{"compound": "OH-terminated monoclinic HfO2(001) (7.6 bridging OH nm⁻²)", "system": "band of the antisymmetric Mo-O stretch of O bonded to two Hf and Mo (mixed with the symmetric Hf-O stretch of O bonded to two Hf and Mo; the lower in wavenumber of 2 such; one mode per cell) at the reacting site after the step O-H* + O-MoO2Cl* → (O)2MoO2* + HCl (earlier: MoO2Cl2 binds at O-H and loses Cl as HCl), 1.1 nm² per periodic cell", "method": "rev-vdW-DF2", "remark": "such values missed their lab check in r2SCAN+rVV10; the product may have lower forms; less sure, as it couples to atoms that were held", "harmonic wavenumber [cm-1]": 541}